## P63/mmc Ti(10-11) on P6322 CaTa4O11(11-20)
r²SCAN+rVV10 results
shortest distance across the interface: 1.98 angstrom
dipole-induced potential shift at the interface: -0.873 eV

## Pm-3m TiIr3(100) on F-43m ZnS(100), fit 2
r²SCAN+rVV10 results
shortest distance across the interface: 2.36 angstrom
dipole-induced potential shift at the interface: -1.38 eV

## TmAu(110) deposited on ZnCr2O4(110)
r²SCAN+rVV10 results
shortest distance across the interface: 2.05 angstrom
dipole-induced potential shift at the interface: -0.913 eV

## FeCo(110) deposited on orthorhombic CaSnO3(001)
r²SCAN+rVV10 results
shortest distance across the interface: 1.95 angstrom
dipole-induced potential shift at the interface: 1.26 eV

## TiSb2(101) deposited on Na2Te(110)
r²SCAN+rVV10 results
shortest distance across the interface: 2.84 angstrom
dipole-induced potential shift at the interface: 1.29 eV

## I4/mcm Nb5Si3(110) on Fm-3m GeTe(110)
r²SCAN+rVV10 results
shortest distance across the interface: 2.40 angstrom
dipole-induced potential shift at the interface: -0.523 eV

## Zr5Te4(110) deposited on NaBr(100)
r²SCAN+rVV10 results
shortest distance across the interface: 3.15 angstrom
dipole-induced potential shift at the interface: 0.549 eV

## PrPt2(111) deposited on Li3As(0001)
r²SCAN+rVV10 results
shortest distance across the interface: 2.40 angstrom
dipole-induced potential shift at the interface: 1.04 eV

## NiAl(110) deposited on BaSnO3(100), fit 2
r²SCAN+rVV10 results
shortest distance across the interface: 1.89 angstrom
dipole-induced potential shift at the interface: 0.876 eV

## WSi2(001) deposited on MgO(100)
r²SCAN+rVV10 results
shortest distance across the interface: 1.75 angstrom
dipole-induced potential shift at the interface: 1.94 eV

## CrSi2(10-10) deposited on BP(110)
r²SCAN+rVV10 results
shortest distance across the interface: 2.12 angstrom

## SrTiO3(100) deposited on cubic C(100)
r²SCAN+rVV10 results
shortest distance across the interface: 1.41 angstrom

## Fd-3m MgCu2(111) on Pm-3m BaSnO3(100), fit 2
r²SCAN+rVV10 results
shortest distance across the interface: 1.96 angstrom
dipole-induced potential shift at the interface: -0.666 eV

## In(001) deposited on ZnF2(100)
r²SCAN+rVV10 results
shortest distance across the interface: 2.45 angstrom
dipole-induced potential shift at the interface: -0.900 eV

## BeF2(10-10) deposited on trigonal SiO2(01-11)
r²SCAN+rVV10 results
shortest distance across the interface: 1.47 angstrom

## Fd-3m Si(111) on P-3m1 MgAl2C2(0001)
r²SCAN+rVV10 results
shortest distance across the interface: 1.92 angstrom

## HfS2(0001) deposited on 4H SiC(0001)A
r²SCAN+rVV10 results
shortest distance across the interface: 2.34 angstrom

## YGe3(010) deposited on AlGaAs2(001) [zincblende (100)]
r²SCAN+rVV10 results
shortest distance across the interface: 2.55 angstrom
dipole-induced potential shift at the interface: -1.72 eV

## Fd-3m C(110) on P63mc AlN(11-20)
r²SCAN+rVV10 results
shortest distance across the interface: 1.46 angstrom

## V2AlC(0001) deposited on cubic ZnS(110), fit 3
r²SCAN+rVV10 results
shortest distance across the interface: 2.29 angstrom
dipole-induced potential shift at the interface: 0.614 eV

## NdCd(111) deposited on GaF3(01-12)
r²SCAN+rVV10 results
shortest distance across the interface: 2.28 angstrom
dipole-induced potential shift at the interface: -3.07 eV

## PtCoO2(01-12) deposited on cubic ZnS(110), fit 3
r²SCAN+rVV10 results
shortest distance across the interface: 2.05 angstrom
dipole-induced potential shift at the interface: -0.0427 eV

## I4/mmm WSi2(110) on Pm-3m SrTiO3(110)
r²SCAN+rVV10 results
shortest distance across the interface: 1.75 angstrom
dipole-induced potential shift at the interface: 0.288 eV

## MgCN2(01-12) deposited on In2O3(100)
r²SCAN+rVV10 results
shortest distance across the interface: 1.87 angstrom

## P42/mnm TaO2(100) on Fd-3m Ge(100), fit 2
r²SCAN+rVV10 results
shortest distance across the interface: 1.91 angstrom
dipole-induced potential shift at the interface: 0.432 eV

## Th(111) deposited on AlN(0001)B, fit 2
r²SCAN+rVV10 results
shortest distance across the interface: 2.39 angstrom
dipole-induced potential shift at the interface: -0.734 eV

## Mg2Si(110) deposited on CrSi2(10-10), fit 2
r²SCAN+rVV10 results
shortest distance across the interface: 2.38 angstrom

## Pt(111) deposited on MgWO4(110), fit 3
r²SCAN+rVV10 results
shortest distance across the interface: 2.07 angstrom
dipole-induced potential shift at the interface: 0.617 eV

## Pn-3m SiC2N4(111) on Fd-3m C(111)
r²SCAN+rVV10 results
shortest distance across the interface: 1.42 angstrom

## Ir(110) deposited on rhombohedral LaAlO3(10-14)
r²SCAN+rVV10 results
shortest distance across the interface: 1.98 angstrom
dipole-induced potential shift at the interface: 0.593 eV

## NbRu(111) deposited on InF3(01-12), fit 2
r²SCAN+rVV10 results
shortest distance across the interface: 2.11 angstrom
dipole-induced potential shift at the interface: -1.71 eV

## V2B3(010) deposited on AlGaN2(010) [wurtzite (10-10)]
r²SCAN+rVV10 results
shortest distance across the interface: 1.99 angstrom
dipole-induced potential shift at the interface: -0.470 eV